Computed values

C17H14CuN5S (P-1) | HSE06 hybrid DFT | calculated E_g^dir: 2.84 eV | calculated E_gap with SO coupling: 2.83 eV
KAgHgSe2 (C2/m) | HSE06 hybrid DFT | calculated E_g^dir: 0.93 eV | calculated E_gap with SO coupling: 0.92 eV | calculated lowest direct energy gap with spin–orbit effects: 0.92 eV
monoclinic AcBaF5 (C2/c) | HSE06 hybrid DFT | calculated E_g^dir: 8.71 eV | calculated E_gap with SO coupling: 8.53 eV | calculated lowest direct energy gap with spin–orbit effects: 8.53 eV
orthorhombic Eu2SiN3 (Cmce) | HSE06 hybrid DFT | calculated E_g^dir: 0.18 eV
Li2ZnCl4 (Pnma) | HSE06 hybrid DFT | calculated E_g^dir: 6.27 eV | calculated E_gap with SO coupling: 6.24 eV
triclinic NpCl2F5 (P-1) | HSE06 hybrid DFT | calculated E_g^dir: 1.76 eV
tetragonal TlRb3F6 (I4/mmm) | r2SCAN meta-GGA | calculated E_g^dir: 4.62 eV | calculated E_gap with SO coupling: 3.71 eV
cubic SrNa6I8 (Fm-3m) | r2SCAN+rVV10 | calculated E_g^dir: 4.45 eV | calculated E_gap with SO coupling: 4.12 eV
rhombohedral RhSrBa3O6 (R-3c) | HSE06 hybrid DFT | calculated E_g^dir: 1.43 eV
CaAu2F12 (P-4m2) | HSE06 hybrid DFT | calculated E_g^dir: 3.79 eV | calculated E_gap with SO coupling: 3.70 eV | calculated lowest direct energy gap with spin–orbit effects: 3.80 eV
SrScSi4N7 (P63mc) | GW (G₀W₀@r2SCAN) | calculated E_g^dir: 5.10 eV | Z(VBM): 0.79 | CBM quasiparticle weight Z: 0.83 | calculated E_gap with SO coupling: 4.98 eV | calculated lowest direct energy gap with spin–orbit effects: 5.10 eV
monoclinic InCsP2Se7 (C2) | HSE06 hybrid DFT | calculated E_g^dir: 2.24 eV | calculated E_gap with SO coupling: 2.21 eV
K3MgIn3Cl8 (R-3m) | HSE06 hybrid DFT | calculated E_g^dir: 4.07 eV | calculated E_gap with SO coupling: 4.00 eV
cubic CdNa6F8 (Fm-3m) | HSE06 hybrid DFT | calculated E_g^dir: 6.84 eV | calculated E_gap with SO coupling: 6.83 eV
trigonal silver fulminate (AgCNO) (R-3) | r2SCAN meta-GGA | calculated E_g^dir: 3.32 eV
monoclinic PdZnF5 (C2/c) | r2SCAN meta-GGA | calculated E_g^dir: 1.30 eV
SiSeS (C2/m) | GW (G₀W₀@r2SCAN) | calculated E_g^dir: 4.52 eV | Z(VBM): 0.78 | CBM quasiparticle weight Z: 0.81 | calculated E_gap with SO coupling: 4.11 eV | calculated lowest direct energy gap with spin–orbit effects: 4.52 eV
monoclinic Ti2Pr6O6S7 (P21/m) | HSE06 hybrid DFT (remark: 4f levels left out) | calculated E_g^dir: 2.02 eV
monoclinic Ga3FrCl8 (C2/m) | HSE06 hybrid DFT | calculated E_g^dir: 5.17 eV | calculated E_gap with SO coupling: 5.06 eV | calculated lowest direct energy gap with spin–orbit effects: 5.17 eV
monoclinic ReRb2O4 (C2/m) | HSE06 hybrid DFT | calculated E_g^dir: 2.29 eV
monoclinic SnMn3O6 (Pc) | HSE06 hybrid DFT | calculated E_g^dir: 2.05 eV | calculated E_gap with SO coupling: 2.03 eV
hexagonal CeH3S3O12 (P63) | r2SCAN+U | calculated E_g^dir: 2.03 eV
monoclinic C15H10AgN5O4 (P21) | HSE06 hybrid DFT | calculated E_g^dir: 3.47 eV | calculated E_gap with SO coupling: 3.34 eV
monoclinic NpRh2Ag3S6 (C2/m) | HSE06 hybrid DFT | calculated E_g^dir: 1.10 eV